{"compound": "Nb2AsSe", "space_group": "P-6m2", "system": "spin-orbit: if heavy", "method": "r²SCAN", "resistivity at 300 K of a square wire 8 nm wide in r2SCAN, with any correction for spin-orbit coupling [μΩ cm]": 21.6}
{"compound": "Bi2Y7CsTe6", "space_group": "R-3m", "method": "r²SCAN+rVV10", "volume [Å³ per atom]": 31.8}
{"compound": "GeSi8C9", "space_group": "I-4m2", "system": "temperature: 300", "method": "Boltzmann equation in r²SCAN", "mean lattice thermal conductivity in r2SCAN at 300 K [W/(m K)]": 196.58, "lattice thermal conductivity in its worst direction at 300 K by the Boltzmann equation in r2SCAN [W/(m K)]": 186.00, "ratio of the best direction's lattice thermal conductivity to the worst's at 300 K by the Boltzmann equation in r2SCAN": 1.17, "mean width of the phonons, as a share of their frequency, at 300 K by the Boltzmann equation in r2SCAN [%]": 0.15}
{"compound": "Y3SbTe6", "space_group": "C2/m", "method": "r²SCAN+rVV10", "formation energy [eV per atom]": -1.26}